Simulation summary

gallium aluminum antimonide GaAl5Sb6 (Pm, No. 6), shear strain of +3.38% between the [010] and [100] directions | GGA-PBEsol | mean distance to the nearest neighbour: 2.654 Å | shortest distance from Sb to its first shell of neighbours: 2.646 Å | longest distance from Sb to its first shell of neighbours: 2.686 Å
Al-Ni compound Al3Ni2 (R-3m, No. 166), +3% equibiaxial strain in (11-20), other strain components zero | GGA-PBEsol | mean distance to the nearest neighbour: 2.502 Å | shortest distance from Al to its first shell of neighbours: 2.441 Å | longest distance from Al to its first shell of neighbours: 2.966 Å